Simulation summary

With r2SCAN, we obtain for Mg on the Mo site at the (112)[1$\bar{1}$0] symmetric tilt grain boundary in C11b MoSi$_2$ (solute concentration at the boundary of 1 atom/0.82 nm²) (remark: not checked against measurements) a free-surface segregation energy ΔE$_{seg}$^FS in MoSi$_2$, relative to the solute on a substitutional bulk site, for the most stable site on either fracture surface (negative = segregation favored) of -2.95 eV.